CoO [R-3m] was studied in DFT (PBE) (remark: doubtful: this method may have relaxed the cell to another structure than the given one), where its mass per unit volume equals 6.751 g/cm³, its ⟨dNN⟩ equals 2.106 Å, its unit cell dimension a equals 2.827 Å, its lattice parameter c equals 7.990 Å and its mean Co-site bond distance (CN = 6) equals 2.106 Å. In the lab, CoO (Fm-3m) shows a density of 6.44 g/cm³ (single crystal, 298 K).
Within DFT (PBEsol), Al2CS [P3m1, trigonal] ((11-20) in-plane biaxial strain of -0.8%) is found to have a reciprocal of the direction-averaged inverse hole effective mass of 0.533 m_e, an E_strained − E_unstrained of 1.494 meV per atom and an average in-plane normal stress (+ tensile, − compressive) of -1.689 GPa.
Within SevenNet-l3i5+D3(BJ) (machine-learned potential), ordered In0.5Ga0.5S [R3m, rhombohedral] is found to have a lowest zone-centre optic mode frequency (negative when imaginary) of 45.14 cm⁻¹.
hafnium nickel stannide (HfNiSn) [F-43m, cubic] (in the unit cell of HfPdSn) was studied in DFT (PBE) (remark: without LO-TO splitting), where its highest phonon wavenumber at q = 0 (without LO–TO splitting) equals 175 cm⁻¹.